At the r2SCAN meta-GGA level, LaSc₃Ag₄ (P4/mmm) shows an imaginary part of the dielectric constant due to interband transitions at 0.5 eV of 80, an imaginary part of the dielectric constant due to interband transitions at 0.75 eV of 43, an imaginary part of the dielectric constant due to interband transitions at 1 eV of 22, an imaginary part of the dielectric constant due to interband transitions at 1.25 eV of 15, an imaginary part of the dielectric constant due to interband transitions at 1.5 eV of 13 and an imaginary part of the dielectric constant due to interband transitions at 2 eV of 8.4.
According to r2SCAN meta-GGA, LaMgCu₂Ga₂ (P-3m1) has an imaginary part of the dielectric constant due to interband transitions at 3 eV of 12 and an imaginary part of the dielectric constant due to interband transitions at 5 eV of 7.8.
According to r2SCAN meta-GGA, Y₄ScS₇ (Cm) has an imaginary part of the dielectric constant due to interband transitions at 0.5 eV of 2.4, an imaginary part of the dielectric constant due to interband transitions at 0.75 eV of 3.6, an imaginary part of the dielectric constant due to interband transitions at 1 eV of 4.7, an imaginary part of the dielectric constant due to interband transitions at 1.25 eV of 3.7, an imaginary part of the dielectric constant due to interband transitions at 1.5 eV of 2.2 and an imaginary part of the dielectric constant due to interband transitions at 2 eV of 0.75.
At the r2SCAN meta-GGA level, Sr₂Pt₃Sn (R-3m) shows an imaginary part of the dielectric constant due to interband transitions at 3 eV of 6.5 and an imaginary part of the dielectric constant due to interband transitions at 5 eV of 5.3.
According to r2SCAN meta-GGA, MoAlSb (I4mm) has an imaginary part of the dielectric constant due to interband transitions at 0.5 eV of 4.9, an imaginary part of the dielectric constant due to interband transitions at 0.75 eV of 4.4, an imaginary part of the dielectric constant due to interband transitions at 1 eV of 4.7, an imaginary part of the dielectric constant due to interband transitions at 1.25 eV of 7.1, an imaginary part of the dielectric constant due to interband transitions at 1.5 eV of 8.3 and an imaginary part of the dielectric constant due to interband transitions at 2 eV of 19.
At the r2SCAN meta-GGA level, Y₂Zn₇In (P-4m2) shows an imaginary part of the dielectric constant due to interband transitions at 0.5 eV of 46, an imaginary part of the dielectric constant due to interband transitions at 0.75 eV of 39, an imaginary part of the dielectric constant due to interband transitions at 1 eV of 28, an imaginary part of the dielectric constant due to interband transitions at 1.25 eV of 21, an imaginary part of the dielectric constant due to interband transitions at 1.5 eV of 12 and an imaginary part of the dielectric constant due to interband transitions at 2 eV of 11.
At the r2SCAN meta-GGA level, Ba₂Ir₂Sn₂B (C2/m) shows an imaginary part of the dielectric constant due to interband transitions at 3 eV of 8.7 and an imaginary part of the dielectric constant due to interband transitions at 5 eV of 6.2.
At the r2SCAN meta-GGA level, Au₄In₃Sb (Pmm2) shows an imaginary part of the dielectric constant due to interband transitions at 0.5 eV of 143, an imaginary part of the dielectric constant due to interband transitions at 0.75 eV of 99, an imaginary part of the dielectric constant due to interband transitions at 1 eV of 63, an imaginary part of the dielectric constant due to interband transitions at 1.25 eV of 45, an imaginary part of the dielectric constant due to interband transitions at 1.5 eV of 33 and an imaginary part of the dielectric constant due to interband transitions at 2 eV of 20.
At the r2SCAN meta-GGA level, CaLaAgZn (F-43m) shows an imaginary part of the dielectric constant due to interband transitions at 0.5 eV of 76, an imaginary part of the dielectric constant due to interband transitions at 0.75 eV of 27, an imaginary part of the dielectric constant due to interband transitions at 1 eV of 20, an imaginary part of the dielectric constant due to interband transitions at 1.25 eV of 15, an imaginary part of the dielectric constant due to interband transitions at 1.5 eV of 14 and an imaginary part of the dielectric constant due to interband transitions at 2 eV of 13.
According to r2SCAN meta-GGA, BaCa2Pd9 (R-3m) has an imaginary part of the dielectric constant due to interband transitions at 0.5 eV of 56, an imaginary part of the dielectric constant due to interband transitions at 0.75 eV of 40, an imaginary part of the dielectric constant due to interband transitions at 1 eV of 37, an imaginary part of the dielectric constant due to interband transitions at 1.25 eV of 31, an imaginary part of the dielectric constant due to interband transitions at 1.5 eV of 23 and an imaginary part of the dielectric constant due to interband transitions at 2 eV of 21.
According to r2SCAN meta-GGA, LaRh₂GeP (P4/nmm) has an imaginary part of the dielectric constant due to interband transitions at 3 eV of 11 and an imaginary part of the dielectric constant due to interband transitions at 5 eV of 8.9.
At the r2SCAN meta-GGA level, SrYB₁₂ (Fm-3m) shows an imaginary part of the dielectric constant due to interband transitions at 3 eV of 4.1 and an imaginary part of the dielectric constant due to interband transitions at 5 eV of 8.4.
At the r2SCAN meta-GGA level, NiZn2 (Pnma) shows an imaginary part of the dielectric constant due to interband transitions at 3 eV of 15 and an imaginary part of the dielectric constant due to interband transitions at 5 eV of 7.1.
At the r2SCAN meta-GGA level, Rh₂SnSb (P2₁/m) shows an imaginary part of the dielectric constant due to interband transitions at 3 eV of 14 and an imaginary part of the dielectric constant due to interband transitions at 5 eV of 12.
At the r2SCAN meta-GGA level, LiSr2Pt2Al (Ibam) shows an imaginary part of the dielectric constant due to interband transitions at 0.5 eV of 49, an imaginary part of the dielectric constant due to interband transitions at 0.75 eV of 40, an imaginary part of the dielectric constant due to interband transitions at 1 eV of 28, an imaginary part of the dielectric constant due to interband transitions at 1.25 eV of 26, an imaginary part of the dielectric constant due to interband transitions at 1.5 eV of 27 and an imaginary part of the dielectric constant due to interband transitions at 2 eV of 14.
At the r²SCAN+rVV10 level, La6MgTe8 (Fm-3m) shows an imaginary part of the dielectric constant due to interband transitions at 0.5 eV of 1.3, an imaginary part of the dielectric constant due to interband transitions at 0.75 eV of 1.0, an imaginary part of the dielectric constant due to interband transitions at 1 eV of 1.8, an imaginary part of the dielectric constant due to interband transitions at 1.25 eV of 3.4, an imaginary part of the dielectric constant due to interband transitions at 1.5 eV of 2.5 and an imaginary part of the dielectric constant due to interband transitions at 2 eV of 2.4.